Simulation summary

Si(100)-(2×1) slab fully H-capped at the dimers, one H per dimer atom, etch step (*Si)SiF3 + HF(g) + H2O(g) → *SiH + H2O(g) + SiF4(g) (HF breaking the last Si-Si back bond, with H2O as the proton's relay; once the site has reacted with 2 HF), 1.18 nm² surface cell by ωB97M-V//r2SCAN+rVV10 with a CCSD(T) cluster correction (remark: r2SCAN+rVV10 missed its lab check on barriers) -> energy barrier from the adsorbed state 1.67 eV, transition state energy with respect to the separated reactants 0.90 eV, reverse activation barrier relative to the adsorbed products 2.92 eV
chlorine-covered α-cristobalite SiO2(101) at 4.9 Cl atoms/nm², etch step (*O)3SiCl + HF(g) + H2O(g) → (*O)3SiF + HCl(g) + H2O(g) (HF replacing Cl, with H2O as the proton's relay), 1.63 nm² surface cell by r2SCAN+rVV10 (remark: this method missed its lab check on barriers; a higher saddle may lie on the way) -> activation energy Ea with respect to the adsorbed reactant state 0.79 eV, TS energy relative to isolated reactants -0.09 eV, Ea,rev (from adsorbed products) 1.13 eV
(0001)-oriented Ru surface carrying 25% of a monolayer of O in hcp hollows with 2×2 ordering, reaction H2 → H* + H* (dissociative adsorption), 1.01 nm² surface cell by r2SCAN+rVV10 (remark: this method missed its lab check on barriers) -> energy barrier measured from the adsorbed state 0.09 eV, ETS relative to separated reactants -0.61 eV, energy barrier of the reverse step 0.12 eV
amorphous Al2O3 network, reaction Al-O + H2 → Al-H + H-O of one molecule with one Al-O bond, one site selected for a low-lying transition state and product, d(Al–O) = 1.83 Å, ∠Al–O–Al = 118° and 148° involving this bond, attacked Al with 5 O neighbors, leaving O with 3 Al by r2SCAN+rVV10 (remark: barely checked against measurements; a learned potential made the glass; other bonds change too; probably about 0.2 eV too low, to judge by coupled cluster on molecules; the search is unsure in glasses with a metal) -> ΔE‡ relative to the molecule's lowest minimum beside the bond 0.29 eV
otherwise H-passivated 4H-SiC(0001) surface with bilayer-high steps, reaction Cl* + H* → HCl(g) (recombinative desorption) at an atom of a step's edge and the lower terrace's nearest (C-Cl and Si-H), 2.62 nm² surface cell by rev-vdW-DF2//r2SCAN+rVV10 (remark: r2SCAN+rVV10 missed its lab check on barriers) -> activation energy barrier (Ea) 2.30 eV, activation energy of the reverse reaction starting from an intermediate 0.06 eV, overall barrier height, largest energy difference between any state and a later, higher one, counting desorption 2.53 eV
bare Si(001)-2×1 capped with three atomic layers of Ge, reaction Ge2H6(g) → GeH3* + GeH3* (dissociative adsorption; the two halves go to facing atoms of two dimer rows) at whichever two nearby dimer atoms give the lowest path (bare Ge and bare Ge), 2.36 nm² surface cell by rev-vdW-DF2//r2SCAN+rVV10 (remark: r2SCAN+rVV10 missed its lab check on barriers) -> energy barrier measured from the adsorbed state 0.68 eV, ETS relative to separated reactants 0.17 eV, energy barrier of the reverse step 1.30 eV, overall energy barrier (largest rise from any state to a later one) 0.68 eV
model of the native oxide film on cobalt, wurtzite CoO(0001) with bridging OH at a surface density of 5.7 nm⁻², reaction C5H7O2* + H2O → Hacac + OH* at a full inhibitor layer of acetylacetone (enol) (bound by Hacac + OH* → C5H7O2* + H2O; 2.8 per nm²), 1.40 nm² supercell by rev-vdW-DF2//r2SCAN+rVV10 (remark: r2SCAN+rVV10 missed its lab check on layers' densities and losses; a higher saddle may lie on the way; a lower path may exist; includes a rearrangement of the surface; the saddle may be that of another motion; this method nearly closes the oxide's gap) -> reaction barrier from the adsorbed state 1.58 eV
Cu(100), with half a layer of Cl in fourfold hollows (c(2×2)), reaction BuSH → SBu* + H* (by S-H scission, on the surface's metal atoms; BuSH = butanethiol), 1.01 nm² supercell by r2SCAN+rVV10 (remark: this method missed its lab check on barriers; other bonds change too) -> reaction barrier from the adsorbed state 1.58 eV, ETS relative to the separated reactants 1.15 eV
clean (110) facet of W, reaction C6H6N* + H2O → aniline + OH* at a full inhibitor layer of aniline (bound by aniline → C6H6N* + ½ H2; 2.0 per nm²), 1.48 nm² supercell by r2SCAN+rVV10 (remark: this method missed its lab check on layers' densities and losses; a higher saddle may lie on the way; includes a rearrangement of the surface; the saddle covers only part of the step; the top comes before the co-reactant splits) -> reaction barrier from the adsorbed state 0.70 eV
amorphous TiO2 film surface with an areal OH density of 4.1/nm², reaction C2H3O2* + H2 → AcOH + H* at a full inhibitor layer of acetic acid (bound by AcOH + OH* → C2H3O2* + H2O; 4.1 per nm²), 1.46 nm² supercell by optB88-vdW//r2SCAN+rVV10 (remark: r2SCAN+rVV10 missed its lab check on layers' densities and losses; a higher saddle may lie on the way; one patch of a glass that a learned potential made) -> reaction barrier from the adsorbed state 1.74 eV, ETS relative to the separated reactants 1.63 eV
bare Mo(110), reaction MoOF4 → MoOF3* + F* at a full inhibitor layer of aniline (bound by aniline → C6H6N* + ½ H2; 2.6 per nm²), 1.54 nm² cell by r2SCAN+rVV10 (remark: not checked against measurements; the adsorbed precursor is ionized, so this holds only at about one per cell; the inhibitors move aside, over an unknown barrier; the top may be a constrained point on the way into the layer) -> reaction barrier from the adsorbed state 1.21 eV
native copper oxide modeled as Cu2O(100) with 5.6 bridging OH nm⁻², reaction O-H* + SiMe3(NMe2) → O-SiMe3* + HNMe2 (SiMe3(NMe2) = (dimethylamino)trimethylsilane), 1.43 nm² supercell by optB88-vdW//r2SCAN+rVV10 (remark: r2SCAN+rVV10 missed its lab check on barriers) -> reaction barrier from the adsorbed state 0.76 eV, ETS relative to the separated reactants -0.28 eV
H/Ge(001)-(2×1), H-covered everywhere but the reaction site, reaction Br* + H* → HBr(g) (recombinative desorption) at neighbouring atoms of two dimers in one row (Ge-Br and Ge-H), 2.56 nm² surface cell by HSE06-D3(BJ)//r2SCAN+rVV10 with a ωB97M-V cluster correction (remark: r2SCAN+rVV10 missed its lab check on barriers; no saddle was found) -> activation energy barrier (Ea) 2.65 eV
bare monoclinic HfO2(-111), reaction HfCl3* → HfCl2* + Cl* (further dissociation; following HfCl4 → HfCl3* + Cl*; the grafted Hf is bonded to two O of the surface), 1.31 nm² cell by r2SCAN+rVV10 (remark: not checked against measurements) -> energy barrier measured from the start of the path 0.56 eV, energy barrier of the reverse step 0.11 eV, overall energy barrier (largest rise from any state to a later one) 0.56 eV
monolayer WS2, etch step Cl2(g) → Cl (held as an anion, near the surface but with no covalent bond to it) + Cl (on 1 S) (Cl2 breaking its Cl-Cl bond), 1.39 nm² surface cell by r2SCAN+rVV10 (remark: not checked against measurements) -> energy barrier from the adsorbed state 1.46 eV, transition state energy with respect to the separated reactants 1.21 eV, Eb,rev 0.07 eV, overall barrier (largest rise from any state to a later one) 1.46 eV
amorphous Si3N4 with 4.3×10¹⁴ cm⁻² NH2 and 4.3×10¹⁴ cm⁻² NH, reaction N-H* + GeH4 → N-GeH3* + H2, 1.16 nm² supercell by HSE06-D3(BJ)//r2SCAN+rVV10 (remark: r2SCAN+rVV10 missed its lab check on barriers; its edge-sharing tetrahedra may be unusually reactive; one patch of a glass that a learned potential made; the slab has a lower form) -> reaction barrier from the adsorbed state 1.94 eV, ETS relative to the separated reactants 1.49 eV
otherwise clean silicon (001)-2×1 surface with one tin atom just beneath the site, reaction H* + H* → H2(g) (recombinative desorption) at the two atoms of one dimer (Si-H and Si-H), 2.36 nm² surface cell by RPBE//r2SCAN+rVV10 (remark: r2SCAN+rVV10 missed its lab check on barriers) -> activation energy barrier (Ea) 2.33 eV, Ea,rev (from adsorbed products) 0.66 eV
slab of GaN(0001) passivated with OH on ¾ of its uppermost Ga atoms and H2O on the remaining ¼, etch step *Ga + *OH + HCl(g) → *Ga-Cl + H2O(g) (HCl turning OH into H2O), 1.05 nm² surface cell by ωB97M-V//r2SCAN+rVV10 (remark: not checked against measurements; a higher saddle may lie on the way; other bonds change too; the polar slab has an unscreened field; the saddle covers only a later part of the step; the saddle may be that of another motion; the surface is metastable, as it has a lower form) -> energy barrier from the start of the reaction path 0.05 eV, transition state energy with respect to the separated reactants -0.37 eV
uncovered monoclinic ZrO2 (-111), etch step NF3(g) → 2 F (each on 1 Zr) + F (on 2 Zr) + N (on 1 O), which forms NO, where the NO is held as a cation (NF3 breaking its N-F bond), 1.33 nm² surface cell by r2SCAN+rVV10 (remark: not checked against measurements) -> energy barrier from the adsorbed state 0.25 eV, transition state energy with respect to the separated reactants -0.23 eV, Eb,rev 5.19 eV, overall barrier (largest rise from any state to a later one) 0.25 eV
clean (111) facet of Pt, reaction [C2H3O2]* + MoCl5 → Cl* + [C2H3O2]MoCl4* at a full inhibitor layer of acetic acid (bound by AcOH → C2H3O2* + ½ H2; 7.2 per nm²), less one molecule per cell,, 1.67 nm² supercell by optB88-vdW//r2SCAN+rVV10 (remark: not checked against measurements; the adsorbed precursor is ionized, so this holds only at about one per cell) -> reaction barrier from the adsorbed state 0.85 eV
HfF4 in amorphous form, ligand transfer F* + Hacac → acac* + HF, which hands acac to a top Hf atom (originally bonded to 6 F), 1.39 nm² surface cell by ωB97M-V//r2SCAN+rVV10 (remark: r2SCAN+rVV10 missed its lab check on barriers; a higher saddle may lie on the way; one site of one small amorphous model) -> energy barrier from the adsorbed state 0.80 eV, transition state energy with respect to the separated reactants -1.02 eV, reverse activation barrier relative to the adsorbed products 0.22 eV, maximum energy climb along the path through desorption, from any state to a later one 0.93 eV